Simulation summary

PBEsol gives cubic sodium selenoantimonate (biaxial ε_∥ = +1%, (001) plane) a density of 4.091 g/cm³, a mean distance to the nearest neighbour of 2.710 Å, a shortest distance from Sb to its first shell of neighbours of 2.502 Å, a longest distance from Sb to its first shell of neighbours of 2.502 Å and a strain normal to the (001) plane of -0.772 %. PBE predicts that YGa4N5 [R-3m] has a density of 6.749 g/cm³, a mean distance to the nearest neighbour of 2.192 Å, a lattice constant a of 3.141 Å, a lattice constant c of 37.83 Å and a mean distance from the Ga site to its 6 nearest neighbours of 2.182 Å. PBEsol predicts that indium niobate [I-4m2, no. 119] has a density of 5.410 g/cm³, a mean distance to the nearest neighbour of 2.003 Å, a lattice constant a of 3.873 Å, a lattice constant c of 11.12 Å and a mean distance from the In site to its 6 nearest neighbours of 2.196 Å. r2SCAN gives In4Al2As3Sb3 [Cm, no. 8] a density of 5.155 g/cm³, a mean distance to the nearest neighbour of 2.630 Å, a lattice constant a of 16.17 Å, a lattice constant b of 4.359 Å, a lattice constant c of 10.48 Å and a β of the conventional cell of 105.9 °. PBE gives mercury telluride [P3221, no. 154] a density of 8.080 g/cm³, a mean distance to the nearest neighbour of 2.745 Å, a lattice constant c of 10.40 Å and a shortest distance from Hg to another atom of 2.745 Å. In the lab, HgTe (coloradoite, F-43m) shows a density of 8.09 g/cm³ (calculated from X-ray cell). PBEsol predicts that alpha-Sn [Fd-3m] has a density of 5.660 g/cm³, a mean distance to the nearest neighbour of 2.828 Å, a lattice constant a of 6.531 Å and a mean distance from the Sn site to its 4 nearest neighbours of 2.828 Å. Experimentally, it has a density of 5.76 g/cm³ (grey, 298 K) and a = 6.489 Å (α). PBEsol gives CuCNSe [R3m, no. 160] a density of 3.640 g/cm³, a mean distance to the nearest neighbour of 1.510 Å, a lattice constant a of 3.989 Å, a lattice constant c of 16.73 Å and a mean distance from the Se site to its first shell of neighbours of 1.827 Å. PBEsol predicts that Nb2Te5 [Cmmm, no. 65] has a density of 5.739 g/cm³, a mean distance to the nearest neighbour of 2.709 Å, a lattice constant a of 5.378 Å, a lattice constant b of 16.13 Å, a lattice constant c of 5.497 Å and a mean distance from the Te site to its first shell of neighbours of 2.736 Å.